DFT results

We ran r2SCAN with HSE06 band edges on interstitial Ba (Ba_i) in BaAl4O7 (Pmn2_1) (in the growth regime where the defect forms most readily) (remark: further charges may be stable) and found that its formation energy E_f of the defect with charge +2 for a Fermi level at the top of the valence band is -5.04 eV and its formation energy E_f of the defect with charge +1 for a Fermi level at the top of the valence band is 0.20 eV.
We ran r2SCAN with HSE06 band edges on an Al substitutional on Sn (AlSn) in AgSnO(PO4) (C2/c) (atomic chemical potentials pinned by the products of host decomposition) (remark: further charges may be stable) and found that its formation energy E_f of the defect with charge 0 for a Fermi level at the top of the valence band is 0.81 eV.
When a Ta substitutional on W (TaW) in lithium ditungstate (P-1) (Wyckoff 2i, x = 0.19, y = 0.95, z = 0.84, growth conditions giving the defect its lowest formation energy) is calculated with r2SCAN with HSE06 band edges (remark: further charges may be stable), the formation energy E_f of the defect with charge +2 for a Fermi level at the top of the valence band is 0.09 eV, the formation energy E_f of the defect with charge 0 for a Fermi level at the top of the valence band is 2.36 eV and the formation energy E_f of the defect with charge -1 for a Fermi level at the top of the valence band is 3.65 eV.
When Sb on Sn's site in CaSnF6 (R-3) (in the growth that favours it most) is calculated with r2SCAN with HSE06 band edges, the formation energy E_f of the defect with charge 0 for a Fermi level at the top of the valence band is 1.26 eV.
When an interstitial K atom (K_i) in gallium nitride (in the growth regime where the defect forms most readily) is calculated with r2SCAN with HSE06 band edges, the formation energy E_f of the defect with charge +1 for a Fermi level at the top of the valence band is 5.96 eV and the formation energy E_f of the defect with charge 0 for a Fermi level at the top of the valence band is 9.13 eV.
We ran r2SCAN with HSE06 band edges on a Mn substitutional on Ga (MnGa) in chalcopyrite InGaP2 (in the growth regime where the defect forms most readily) (remark: further charges may be stable) and found that its formation energy E_f of the defect with charge 0 for a Fermi level at the top of the valence band is 0.94 eV.
We ran r2SCAN with HSE06 band edges on a Mn substitutional on Hf (MnHf) in BaHf2O5 (C2/m) (Wyckoff 4i, x = 0.46, y = 0, z = 0.29, growth conditions giving the defect its lowest formation energy) (remark: further charges may be stable) and found that its formation energy E_f of the defect with charge +3 for a Fermi level at the top of the valence band is -0.36 eV, its formation energy E_f of the defect with charge +2 for a Fermi level at the top of the valence band is -0.40 eV, its formation energy E_f of the defect with charge +1 for a Fermi level at the top of the valence band is 0.17 eV, its formation energy E_f of the defect with charge 0 for a Fermi level at the top of the valence band is 1.19 eV, its formation energy E_f of the defect with charge -1 for a Fermi level at the top of the valence band is 3.31 eV and its formation energy E_f of the defect with charge -2 for a Fermi level at the top of the valence band is 6.68 eV.
When a Ti substitutional on Nb (TiNb) in potassium triniobate (Cmcm) (Wyckoff position 4c at (0, 0.76, 0.25), growth conditions giving the defect its lowest formation energy) is calculated with r2SCAN with HSE06 band edges, the formation energy E_f of the defect with charge +2 for a Fermi level at the top of the valence band is -0.98 eV and the formation energy E_f of the defect with charge -1 for a Fermi level at the top of the valence band is 3.01 eV.